| crystal | symmetry | case | functional | result |
|---|---|---|---|---|
| TaMoC2 | P4/mmm | - | optB86b-vdW | elastic constant C13 135.4 GPa; elastic constant C33 699.2 GPa; elastic constant C44 157.9 GPa; νH 0.250; speed of sound (longitudinal, polycrystalline) 7.219 km/s; vt (polycrystal) 4.167 km/s |
| InAl2P3 | P3m1 | - | PBEsol | elastic constant C13 43.76 GPa; elastic constant C33 152.2 GPa; elastic constant C44 35.30 GPa; νH 0.282; estimated Vickers hardness (empirical correlation) 6.091 GPa; speed of sound (longitudinal, polycrystalline) 6.355 km/s |
| tetragonal Rb₂InAlSe₄ | I4̄2m | - | PBEsol | elastic constant C13 8.83 GPa; elastic constant C33 77.95 GPa; elastic constant C44 10.77 GPa |
| trigonal HfSeTe | P3m1 | - | PBE+D3(BJ) | elastic constant C13 11.33 GPa; elastic constant C33 47.73 GPa; elastic constant C44 16.15 GPa; νH 0.201 |
| trigonal Hg₂Be₂S₃Se | P3m1 | - | PBE | elastic constant C13 42.57 GPa; elastic constant C33 149.5 GPa; elastic constant C44 22.46 GPa; νH 0.322; speed of sound (longitudinal, polycrystalline) 3.979 km/s; vt (polycrystal) 2.040 km/s |
| hexagonal tungsten mononitride (WN) | P6̄m2 | keeping the TaN lattice | PBE | elastic constant C13 202.2 GPa; elastic constant C33 599.5 GPa; elastic constant C44 74.99 GPa; νH 0.311; speed of sound (longitudinal, polycrystalline) 5.571 km/s; vt (polycrystal) 2.914 km/s |
| tetragonal Ca₂SbF | P4/mmm | - | RPBE | elastic constant C13 17.02 GPa; elastic constant C33 93.11 GPa; elastic constant C44 24.75 GPa; νH 0.229; speed of sound (longitudinal, polycrystalline) 4.963 km/s; vt (polycrystal) 2.943 km/s |
| trigonal AuCuSn₂ | P3̄m1 | - | PBE | elastic constant C13 51.82 GPa; elastic constant C33 141.3 GPa; elastic constant C44 34.92 GPa; νH 0.343; speed of sound (longitudinal, polycrystalline) 3.405 km/s; vt (polycrystal) 1.663 km/s |